Calculated properties

Sr2Pt3Zn5 [Ibam] / DFT (r2SCAN) / g(E_F) 0.43 per eV per atom